Task: estimate the r2SCAN+U result for monoclinic Y3MnO6 [C2/m] (remark: the magnetic order is undecided).
Answer: magnetic moment 0.00 μB per atom